Computed values

Compound & System & Method & Bond order (Wiberg) of the Si–Si linkage to the departing fragment & IAO partial charge of the central Si [e] & Intrinsic atomic orbital (IAO) charge of the departing silicon [e] \\
\hline
second transition state in the aqueous oxidation of the Si-Si bond of SiH2(OH)-SiH3 (a cluster model of silicon) by H2O2 with F⁻ & 3 further explicit waters, etchant at 1 mol/L, its parts already together, multistep oxidation; at this point: 2 H transfers & ωB97M-V/SMD//B3LYP-D4 & 0.90 & 0.89 & 0.28 \\